First-principles data

* RuNi$_5$ (010) in Pmmn, #59, 11.2-Å-thick slab: hybrid DFT (HSE06) density of states within about 0.2 eV of the Fermi level 0.179 states/eV per atom, spin polarisation near the Fermi level -15.28 %, largest spin moment on one atom 1.957 μB